DFT results

GGA-PBE predicts that zinc-blende GaP (F-43m) has a lattice parameter a of 5.504 Å, a ρ of 4.012 g/cm^3, a mean NN distance of 2.383 Å and a minimum distance between any two atoms of 2.383 Å. Measurements on it find a = 5.45 Å (300 K) and a density of 4.138 g/cm³ (zinc blende).
GGA-PBEsol predicts that a Bi-on-Sn substitution (Bi_Sn) in KLiSnN2 (#115) (site fraction 1/6) has a lattice parameter a of 3.738 Å, a lattice parameter c of 6.234 Å, an average distance from the dopant site to its 4 nearest neighbors of 2.215 Å and a ΔV_atom/V_atom of 2.474 %.
GGA-PBEsol predicts that a Ba-on-La substitution (Ba_La) in LaYCu2Sb4 (#99) (site fraction 1/4) has a lattice parameter a of 4.312 Å, a lattice parameter c of 10.03 Å, an average distance from the dopant site to its 12 nearest neighbors of 3.370 Å and a ΔV_atom/V_atom of 1.500 %.
r2SCAN meta-GGA gives InGaO3 (#161) a lattice parameter a of 5.265 Å and a lattice parameter c of 13.82 Å.